PuGe$_{2}$ in C2/c, monoclinic by DFT (LDA) → calculated band gap 0.00 eV
LaSc$_{3}$As$_{4}$Se$_{4}$ in Pm, monoclinic, +2.25% biaxial strain in the (010) plane, other dimensions held by evGW0@r2SCAN → calculated band gap 0.49 eV
Ag$_{2}$Cu$_{3}$Al$_{5}$ in Cm, monoclinic, -1.6% biaxial strain in the (100) plane by DFT-PBEsol → calculated band gap 0.00 eV
YMnNiP2 in I-4m2 by SCAN+rVV10 → calculated band gap 0.00 eV
VNi$_{2}$Si in P2$_{1}$/m, monoclinic, at 15 GPa by DFT-PBEsol → calculated band gap 0.00 eV
Sc$_{3}$Ag$_{3}$Te$_{2}$Se$_{4}$ in C2/m, monoclinic, +2.25% shear strain between [001] and [010] by BLYP → calculated band gap 0.55 eV
CaGe$_{2}$P$_{2}$ in R$\bar{3}$m, rhombohedral, -0.8% biaxial strain in the (0001) plane by r2SCAN-L → calculated band gap 0.00 eV
Cu$_{2}$HgSiS$_{4}$ in I$\bar{4}$2m, tetragonal, at 8 GPa by WC → calculated band gap 0.67 eV
Na$_{2}$H$_{11}$PO$_{8}$ in Pmn2$_{1}$, orthorhombic, -1.5% uniaxial strain along [100] by r2SCAN+D3(BJ)-ATM → calculated band gap 6.05 eV
TeAsBr in C2/m, monoclinic by HSE06+D3 → calculated band gap 0.80 eV
MoSn2S2Se4 in P3m1, at 6 GPa by rev-vdW-DF2 → calculated band gap 0.00 eV
La4VP2Se in P2/m by DFT (LDA) (remark: not the ground state) → calculated band gap 0.00 eV
AgSc4AlSe8 in P-42m, +2.4% uniaxial strain along [100] by DD-r2SCANH (remark: doubtful: the step to a band edge, which was taken from another method's bands, may not hold here) → calculated band gap 2.92 eV
rock-salt GaN in Fm$\bar{3}$m, cubic by DFT-HSE06 → calculated band gap 1.88 eV; vs lab value: GaN (2H, P63mc): band gap = 3.44 eV (direct)
Sr3Cu2O5 in Cmmm by DFT-PBEsol → calculated band gap 0.00 eV
C$_{6}$H$_{6}$N$_{2}$O$_{4}$S in Cc, monoclinic by DFT (LDA) → calculated band gap 2.69 eV